First-principles data

a mean-field microkinetic model on rev-vdW-DF2 (worse than guessing on published processes) run on molybdenum thermal ALD on Mo(110) with Mo((CH3)3CN)2(N(CH3)2)2 in the first half-cycle and NH3 in the second, doses: 10 Pa for 2 s then 100 Pa for 10 s, with 5 s purges (remark: this model missed its lab check; the model has no sink for the precursor's carbon, so any that stays limits growth; saturation is unsure, as dense layers rebuild the surface; no growth of Mo, with solid MoC favoured; that may be false, as this functional puts deposition too far uphill) finished: net growth per cycle (GPC) of Mo at 400 °C = 0.00 atoms/nm²
a mean-field microkinetic model on RPBE//rev-vdW-DF2 (worse than guessing on published processes) run on thermal atomic layer deposition of MoSi2 from Mo(PF3)6 followed by SiH3N(CH3)2 on the Si-terminated (112) surface of tetragonal MoSi2, doses: 10 Pa for 2 s then 100 Pa for 10 s, with 5 s purges (remark: this model missed its lab check; saturation is unsure, as dense layers rebuild the surface; no growth of MoSi2; that may be false, as this functional puts deposition too far uphill) finished: net growth per cycle (GPC) of Mo at 100 °C = 0.00 atoms/nm², net growth per cycle (GPC) of Si at 100 °C = 0.00 atoms/nm², net growth per cycle (GPC) of Mo at 200 °C = 0.00 atoms/nm², net growth per cycle (GPC) of Si at 200 °C = 0.00 atoms/nm², net growth per cycle (GPC) of Mo at 300 °C = 0.00 atoms/nm², net growth per cycle (GPC) of Si at 300 °C = 0.00 atoms/nm²